DFT results

PBEsol gives O3-VNaO2 (under biaxial strain of +1.5% in the (001) plane) (remark: not the ground state) a volume of 10.4 Å³ per atom. SevenNet-0 (machine-learned potential) gives CoGe2 (space group Cmce) a formation energy of -0.20 eV per atom.